Calculated properties

Q: What does r2SCAN give for EuPdP (P6_3/mmc, no. 194)?
A: The bulk modulus K is 90 GPa.

Task: estimate the r2SCAN result for Fe13Ir3 (P4/mmm).
Answer: volume magnetization μ_0M 2.27 T and spin polarization at the Fermi level -19 %

Q: What does r2SCAN give for Mo2Pd5Pt5 (C2/m, no. 12)?
A: The plasma frequency is 2.72 eV, the root-mean-square Fermi velocity is 2.25 ×10⁵ m/s, the ρ_0 × λ is 17.2 ×10⁻¹⁶ Ω m², the ħω_p,min is 2.47 eV, the ħω_p (max) is 2.91 eV and the electrical resistivity times electron mean free path (ρ·λ) for transport along the best axis is 15.3 ×10⁻¹⁶ Ω m².

Q: What does HSE06 give for NiRhVS4 (Imma, no. 74)?
A: The calculated E_g (direct) is 0.67 eV.

Task: estimate the r2SCAN result for Hf2Ir5Pt (Pbam, no. 55).
Answer: mean net atomic charge of Hf from Bader analysis 1.91 e, mean net atomic charge of Ir from Bader analysis -0.62 e and mean net atomic charge of Pt from Bader analysis -0.73 e

Q: What does r2SCAN give for the 193Ir Mössbauer spectrum of Ca2Ni3IrAs4 (P-4m2)?
A: The Ir isomer shift relative to Ir metal is -0.66 mm/s.

Task: estimate the r2SCAN result for Ca2Pt4CuP3 (P-4m2, no. 115).
Answer: plasma frequency 4.24 eV, root-mean-square Fermi velocity 5.39 ×10⁵ m/s, ρ_0 × λ 15.1 ×10⁻¹⁶ Ω m², ħω_p,min 3.15 eV, ħω_p (max) 4.69 eV and electrical resistivity times electron mean free path (ρ·λ) for transport along the best axis 12.3 ×10⁻¹⁶ Ω m²

Task: estimate the r2SCAN+U result for Na2CaVO(PO4)2 (Pnma, no. 62).
Answer: E_form -2.75 eV per atom